First-principles data

| compound | symmetry | system | theory | remark | work function Φ [eV] | observed |
|---|---|---|---|---|---|---|
| ScPt3Al2 | P6_3/mmc | (10-10) face, thickness t = 7.4 Å | r²SCAN+SOC | - | 4.55 | - |
| CoNi3 | P-6m2 | (11-20) face, thickness t = 6.1 Å | HSEsol | doubtful: the cells may be in different spin or electronic states, so their differences needn't come from the stated change | 4.34 | - |
| Nb2IrPd | - | slab cut parallel to the (110) plane, thickness ≈ 8 Å, Ti substituted for the outermost Nb | HSE06 | - | 4.13 | - |
| Au5Cu | Amm2 | (010) face, thickness t = 5.7 Å | PBEsol | - | 5.24 | - |
| Sc2PTe2 | R-3m | 2D sheet, 2 layers thick | rVV10 | - | 5.57 | - |
| Co3Ga2Al2 | R-3m | (0001) surface, 12.8 Å film | HISS | - | 4.74 | - |
| Zr2Sn | I4/mcm | (101) surface, 4.4 Å film | PBEsol | - | 4.03 | - |
| Mn3Sn2 | R-3m | (10-11) face, thickness t = 8.9 Å | r²SCAN | not the ground state; doubtful | 4.40 | - |
| NbRhAu | I4mm | (110) face, thickness t = 9.5 Å | HISS | - | 4.95 | - |
| BaAg2Sb2 | P4/nmm | (110) face, thickness t = 7.2 Å | optB88-vdW | - | 4.15 | - |
| PtAg | R-3m | (10-11) face, thickness t = 7.2 Å | PBEsol | - | 5.03 | - |
| Pt5Al | P4/mmm | (110) surface, 3.9 Å film | LDA | - | 5.73 | - |
| LaPt | Fm-3m | (110) face, thickness t = 12.6 Å | vdW-DF-cx | - | 3.35 | - |
| Ca2BiAs | P4/mmm | (110) face, thickness t = 10.0 Å | r²SCAN+SOC | - | 3.76 | - |
| CrTi2Te4 | - | slab cut parallel to the (110) plane, film thickness ~7 Å, plane indexed on the ordered lattice, Se replacing the outermost Te atoms | PBEsol | - | 4.62 | - |
| Co5CuGa4 | P4/mmm | (110) face, thickness t = 6.0 Å | r²SCAN | doubtful | 4.76 | - |
| HoB12 | Fm-3m | (001) face, thickness t = 7.4 Å | r²SCAN | - | 5.24 | HoB12 (phase not stated): work function 4.43 eV (compact sample, effective value at 1900 K, thermionic emission) |
| YCu3Ga2 | P6_3/mmc | (10-10) face, thickness t = 10.6 Å | PBEsol | - | 4.41 | - |
| Mg2PdSn2 | I41/amd | (001) surface, 9.8 Å film | r²SCAN+D3(BJ)-ATM | - | 4.00 | - |
| Ca3IrAl3Si2 | P-62m | (10-10) face, thickness t = 11.8 Å | PBEsol | - | 2.97 | - |
| Hf4TiZn5 | P4/mmm | (101) face, thickness t = 12.6 Å | BEEF-vdW | - | 4.13 | - |
| Ti2Ni3 | Cmcm | (001) face, thickness t = 8.5 Å | PBEsol | - | 4.37 | - |
| HfTiN2 | P6_3/mmc | (11-20) face, thickness t = 4.6 Å | optB88-vdW | - | 3.53 | - |
| Ag4In | R-3m | (0001) surface, 11.7 Å film | HSE12s | - | 4.09 | - |
| Ge2C | I4_1/amd | (110) face, thickness t = 3.7 Å | HISS | - | 5.01 | - |
| CaZrIr2 | P4/mmm | (110) face, thickness t = 11.4 Å | LDA | - | 3.95 | - |
| Hf2Te | - | slab cut parallel to the (100) plane, thickness ≈ 8 Å, Ti substituted for the outermost Hf | PBEsol | - | 4.04 | - |
| La5Sn2Ge | Pbam | (010) face, thickness t = 19.0 Å | PBEsol | - | 2.74 | - |
| Y3Ni2Si2 | Immm | (010) surface, 6.1 Å film | PBEsol | - | 3.68 | - |
| CaPdPtGe2 | P4/nmm | (100) face, thickness t = 6.5 Å | LDA | - | 4.09 | - |
| Hf4RuZn3 | P4/mmm | (110) face, thickness t = 9.2 Å | HSE06 | - | 4.42 | - |
| BaCu2Ga5 | Immm | (010) surface, 7.1 Å film | HSE06 | - | 3.63 | - |